According to DFT-HSE06, a Pt interstitial (Pt_i) in GaAs (remark: further charges may be stable) has a zero-phonon transition energy for electron capture by the q = +1 defect of 1.13 eV, a relaxation energy E_rel (electron capture, initial charge +1) of 0.19 eV, a mean energy of the phonons coupled to electron capture by a center of charge +1 of 21 meV, a vertical emission energy for radiative electron capture by the +1 state of 0.93 eV and an emission linewidth at 300 K for electron capture by the +1 charge state of 0.24 eV.
According to r2SCAN with HSE06 band edges, Ni incorporated on the W sublattice (Ni_W) in rhombohedral Na3Ag3W2O6F6 in No. 148 has a ZPL energy for hole capture by the -2 charge state of 2.11 eV, a reorganisation energy λ for hole capture by a centre of charge -2 of 0.68 eV, a mean phonon energy of the q → q + 1 hole-capture transition with q = -2 of 29 meV, an emission peak energy for radiative hole capture in charge state -2 of 1.44 eV and a luminescence band width at 300 K for capture of a hole by the defect with charge -2 of 0.46 eV.
At the DFT-HSE06 level, Cr incorporated on the Ge sublattice (Cr_Ge) in α-GeTe in No. 160 shows a ZPL energy for hole capture by the -1 charge state of 0.48 eV, a reorganisation energy λ for hole capture by a centre of charge -1 of 0.10 eV, an emission peak energy for radiative hole capture in charge state -1 of 0.38 eV and a luminescence band width at 300 K for capture of a hole by the defect with charge -1 of 0.17 eV.
At the r2SCAN with HSE06 band edges level, Cl on O's site in RbH2PO2 in Pnma (remark: further charges may be stable) shows a ZPL energy for hole capture by the -1 charge state of 3.60 eV, a reorganisation energy λ for hole capture by a centre of charge -1 of 1.39 eV, a mean phonon energy of the q → q + 1 hole-capture transition with q = -1 of 69 meV, a ΔE_b (classical, nonradiative hole capture, q = -1) of 0.87 eV, an emission peak energy for radiative hole capture in charge state -1 of 2.21 eV and a luminescence band width at 300 K for capture of a hole by the defect with charge -1 of 0.78 eV.
At the DFT-HSE06 level, a Ni interstitial (Ni_i) in GaSb (remark: further charges may be stable) shows a zero-phonon transition energy for electron capture by the q = +1 defect of 0.58 eV, a relaxation energy E_rel (electron capture, initial charge +1) of 0.14 eV, a mean energy of the phonons coupled to electron capture by a center of charge +1 of 21 meV, a vertical emission energy for radiative electron capture by the +1 state of 0.44 eV and an emission linewidth at 300 K for electron capture by the +1 charge state of 0.20 eV.
According to r2SCAN with HSE06 band edges, Ni on In's site in BaIn2O4 in P21/m (site 2e at 0.84 0.25 0.89) has a zero-phonon transition energy for electron capture by the q = +1 defect of 2.20 eV, a relaxation energy E_rel (electron capture, initial charge +1) of 1.08 eV, a mean energy of the phonons coupled to electron capture by a center of charge +1 of 59 meV, a Huang–Rhys factor (lower bound) for electron capture in the +1 charge state of 18.3, a classical electron capture barrier for charge state +1 of 0.29 eV and a vertical emission energy for radiative electron capture by the +1 state of 1.13 eV.
At the r2SCAN with HSE06 band edges level, a Cu interstitial (Cu_i) in α-AgI3O8 shows a zero-phonon transition energy for electron capture by the q = +2 defect of 2.74 eV, a relaxation energy E_rel (electron capture, initial charge +2) of 0.36 eV, a mean energy of the phonons coupled to electron capture by a center of charge +2 of 52 meV, a vertical emission energy for radiative electron capture by the +2 state of 2.38 eV and an emission linewidth at 300 K for electron capture by the +2 charge state of 0.37 eV.
At the r2SCAN with HSE06 band edges level, a europium dopant on a scandium site in rhombohedral ScWN3 in R3c shows a ZPL energy for hole capture by the -1 charge state of 1.78 eV, a reorganisation energy λ for hole capture by a centre of charge -1 of 0.20 eV, a mean phonon energy of the q → q + 1 hole-capture transition with q = -1 of 69 meV, an emission peak energy for radiative hole capture in charge state -1 of 1.58 eV and a luminescence band width at 300 K for capture of a hole by the defect with charge -1 of 0.30 eV.
At the r2SCAN with HSE06 band edges level, the O self-interstitial (O_i) in orthorhombic Ba4Ti3O10 in No. 42 shows a zero-phonon transition energy for electron capture by the q = -1 defect of 1.94 eV, a relaxation energy E_rel (electron capture, initial charge -1) of 1.14 eV, a mean energy of the phonons coupled to electron capture by a center of charge -1 of 55 meV, a Huang–Rhys factor (lower bound) for electron capture in the -1 charge state of 20.6, a classical electron capture barrier for charge state -1 of 0.14 eV and a vertical emission energy for radiative electron capture by the -1 state of 0.80 eV.
According to r2SCAN with HSE06 band edges, O vacancy in NaLi3SiO4 in I41/a (site 16f at 0.1 0.41 0.45) (remark: further charges may be stable) has a zero-phonon transition energy for electron capture by the q = +1 defect of 3.29 eV, a classical electron capture barrier for charge state +1 of 0.54 eV and a vertical emission energy for radiative electron capture by the +1 state of 1.79 eV.
According to r2SCAN with HSE06 band edges, Sc incorporated on the Mg sublattice (Sc_Mg) in wurtzite-derived Mg2PN3 has a ZPL energy for hole capture by the 0 charge state of 4.00 eV, a reorganisation energy λ for hole capture by a centre of charge 0 of 0.83 eV, a mean phonon energy of the q → q + 1 hole-capture transition with q = 0 of 80 meV and an emission peak energy for radiative hole capture in charge state 0 of 3.17 eV.
At the r2SCAN with HSE06 band edges level, vanadium incorporated on the Mg sublattice in monoclinic MgTi2O2(PO4)2 in No. 14 (remark: further charges may be stable) shows a zero-phonon transition energy for electron capture by the q = +2 defect of 2.71 eV, a relaxation energy E_rel (electron capture, initial charge +2) of 0.97 eV, a mean energy of the phonons coupled to electron capture by a center of charge +2 of 77 meV, a Huang–Rhys factor (lower bound) for electron capture in the +2 charge state of 12.7, a classical electron capture barrier for charge state +2 of 0.77 eV and a vertical emission energy for radiative electron capture by the +2 state of 1.73 eV.
According to r2SCAN with HSE06 band edges, Sb incorporated on the Sn sublattice (Sb_Sn) in monoclinic Sn(SO3)2 in No. 14 has a zero-phonon transition energy for electron capture by the q = 0 defect of 2.28 eV, a relaxation energy E_rel (electron capture, initial charge 0) of 1.36 eV, a mean energy of the phonons coupled to electron capture by a center of charge 0 of 75 meV, a classical electron capture barrier for charge state 0 of 0.16 eV, a vertical emission energy for radiative electron capture by the 0 state of 0.92 eV and an emission linewidth at 300 K for electron capture by the 0 charge state of 0.79 eV.
According to DD-RSH-CAM, a H interstitial (H_i) in triclinic Hf3TiO8 in No. 2 has a ZPL energy for hole capture by the 0 charge state of 3.96 eV and an emission peak energy for radiative hole capture in charge state 0 of 2.77 eV.
At the r2SCAN with HSE06 band edges level, V on Y's site in Y2Si2O7 in P21/m (remark: further charges may be stable) shows a ZPL energy for hole capture by the -1 charge state of 4.31 eV, a reorganisation energy λ for hole capture by a centre of charge -1 of 1.19 eV, a mean phonon energy of the q → q + 1 hole-capture transition with q = -1 of 70 meV, a lower-bound estimate of the Huang–Rhys parameter S for hole trapping in charge state -1 of 16.9, a ΔE_b (classical, nonradiative hole capture, q = -1) of 2.05 eV and an emission peak energy for radiative hole capture in charge state -1 of 3.12 eV.
At the r2SCAN with HSE06 band edges level, Co incorporated on the Mg sublattice (Co_Mg) in cubic Mg3ZnO4 in No. 215 (remark: further charges may be stable) shows a ZPL energy for hole capture by the 0 charge state of 2.25 eV, a reorganisation energy λ for hole capture by a centre of charge 0 of 0.82 eV, a mean phonon energy of the q → q + 1 hole-capture transition with q = 0 of 66 meV, a lower-bound estimate of the Huang–Rhys parameter S for hole trapping in charge state 0 of 12.4, a ΔE_b (classical, nonradiative hole capture, q = 0) of 0.63 eV and an emission peak energy for radiative hole capture in charge state 0 of 1.43 eV.
According to r2SCAN with HSE06 band edges, Bi incorporated on the Hf sublattice (Bi_Hf) in polar orthorhombic HfO2 in No. 29 (remark: further charges may be stable) has a zero-phonon transition energy for electron capture by the q = +1 defect of 3.97 eV, a relaxation energy E_rel (electron capture, initial charge +1) of 1.02 eV, a mean energy of the phonons coupled to electron capture by a center of charge +1 of 75 meV, a Huang–Rhys factor (lower bound) for electron capture in the +1 charge state of 13.6, a classical electron capture barrier for charge state +1 of 2.13 eV and a vertical emission energy for radiative electron capture by the +1 state of 2.95 eV.
At the r2SCAN with HSE06 band edges level, O on the F site (O_F) in titanite-type CaAlSiO4F shows a zero-phonon transition energy for electron capture by the q = 0 defect of 5.37 eV.
At the r2SCAN with HSE06 band edges level, Nb on Zr's site in Lu2ZrO5 in Cmcm shows a ZPL energy for hole capture by the 0 charge state of 4.22 eV.
At the DFT-HSE06 level, F on Te's site in trigonal Te in P3121 shows a zero-phonon transition energy for electron capture by the q = 0 defect of 0.33 eV and a classical electron capture barrier for charge state 0 of 0.01 eV.
According to r2SCAN with HSE06 band edges, interstitial Bi in Mg3BiN in Pm-3m (remark: further charges may be stable) has a zero-phonon transition energy for electron capture by the q = 0 defect of 0.68 eV, a relaxation energy E_rel (electron capture, initial charge 0) of 0.22 eV, a mean energy of the phonons coupled to electron capture by a center of charge 0 of 25 meV, a vertical emission energy for radiative electron capture by the 0 state of 0.46 eV and an emission linewidth at 300 K for electron capture by the 0 charge state of 0.26 eV.
At the r2SCAN+rVV10 with HSE06 band edges level, the Be self-interstitial (Be_i) in orthorhombic ZnBeTe2 in No. 31 shows a zero-phonon transition energy for electron capture by the q = +1 defect of 1.65 eV, a relaxation energy E_rel (electron capture, initial charge +1) of 0.16 eV, a mean energy of the phonons coupled to electron capture by a center of charge +1 of 37 meV, a vertical emission energy for radiative electron capture by the +1 state of 1.49 eV and an emission linewidth at 300 K for electron capture by the +1 charge state of 0.23 eV.
At the r2SCAN with HSE06 band edges level, Bi on Ba's site in Ba2BiTaO6 in C2/m (remark: further charges may be stable; The perfect crystal gains by a distortion that a defect or a carrier set off in another calculation, so it is probably unstable at 0 K, and these numbers are for the undistorted form) shows a zero-phonon transition energy for electron capture by the q = -2 defect of 1.81 eV, a relaxation energy E_rel (electron capture, initial charge -2) of 0.86 eV, a mean energy of the phonons coupled to electron capture by a center of charge -2 of 39 meV, a Huang–Rhys factor (lower bound) for electron capture in the -2 charge state of 21.9, a classical electron capture barrier for charge state -2 of 0.26 eV and a vertical emission energy for radiative electron capture by the -2 state of 0.95 eV.
According to DFT-HSE06, Mg incorporated on the Ge sublattice (Mg_Ge) in zinc-blende GeSi in No. 216 (remark: further charges may be stable) has a zero-phonon transition energy for electron capture by the q = 0 defect of 0.72 eV, a relaxation energy E_rel (electron capture, initial charge 0) of 0.14 eV, a mean energy of the phonons coupled to electron capture by a center of charge 0 of 37 meV, a vertical emission energy for radiative electron capture by the 0 state of 0.58 eV and an emission linewidth at 300 K for electron capture by the 0 charge state of 0.22 eV.
At the r2SCAN with HSE06 band edges level, the B self-interstitial (B_i) in calcite-type InBO3 in No. 167 (remark: further charges may be stable) shows a ZPL energy for hole capture by the +1 charge state of 2.37 eV, a reorganisation energy λ for hole capture by a centre of charge +1 of 1.36 eV, a mean phonon energy of the q → q + 1 hole-capture transition with q = +1 of 94 meV, a lower-bound estimate of the Huang–Rhys parameter S for hole trapping in charge state +1 of 14.4, a ΔE_b (classical, nonradiative hole capture, q = +1) of 0.19 eV and an emission peak energy for radiative hole capture in charge state +1 of 1.02 eV.
According to r2SCAN with HSE06 band edges, a Cu interstitial (Cu_i) in orthorhombic MoO3 in No. 33 (remark: further charges may be stable) has a ZPL energy for hole capture by the +2 charge state of 1.55 eV.
At the DFT-HSE06 level, Y on Si's site in β-Si3N4 in P63/m shows a zero-phonon transition energy for electron capture by the q = 0 defect of 5.12 eV, a relaxation energy E_rel (electron capture, initial charge 0) of 2.06 eV, a vertical emission energy for radiative electron capture by the 0 state of 3.06 eV and an emission linewidth at 300 K for electron capture by the 0 charge state of 0.93 eV.
At the DFT-HSE06 level, a Mo interstitial (Mo_i) in Si shows a zero-phonon transition energy for electron capture by the q = +1 defect of 0.78 eV, a relaxation energy E_rel (electron capture, initial charge +1) of 0.09 eV, a mean energy of the phonons coupled to electron capture by a center of charge +1 of 37 meV, a vertical emission energy for radiative electron capture by the +1 state of 0.69 eV and an emission linewidth at 300 K for electron capture by the +1 charge state of 0.17 eV.
According to r2SCAN+rVV10 with HSE06 band edges, the Cd self-interstitial (Cd_i) in monoclinic MgCdTe2 in No. 8 (remark: further charges may be stable) has a ZPL energy for hole capture by the 0 charge state of 1.56 eV, a reorganisation energy λ for hole capture by a centre of charge 0 of 0.25 eV, a mean phonon energy of the q → q + 1 hole-capture transition with q = 0 of 20 meV, an emission peak energy for radiative hole capture in charge state 0 of 1.31 eV and a luminescence band width at 300 K for capture of a hole by the defect with charge 0 of 0.27 eV.
At the r2SCAN+rVV10 with HSE06 band edges level, F on the Bi site (F_Bi) in tetragonal BaMgBiF in No. 129 (remark: further charges may be stable) shows a ZPL energy for hole capture by the 0 charge state of 0.77 eV, a reorganisation energy λ for hole capture by a centre of charge 0 of 0.37 eV, a mean phonon energy of the q → q + 1 hole-capture transition with q = 0 of 24 meV, a lower-bound estimate of the Huang–Rhys parameter S for hole trapping in charge state 0 of 15.2, a ΔE_b (classical, nonradiative hole capture, q = 0) of 0.11 eV and an emission peak energy for radiative hole capture in charge state 0 of 0.40 eV.
At the r2SCAN with HSE06 band edges level, Mg on Nb's site in MgNb2O6 in Pbcn (remark: further charges may be stable) shows a ZPL energy for hole capture by the -3 charge state of 2.66 eV.
At the DFT-HSE06 level, a W interstitial (W_i) in Ge shows a ZPL energy for hole capture by the 0 charge state of 0.41 eV and a reorganisation energy λ for hole capture by a centre of charge 0 of 0.47 eV.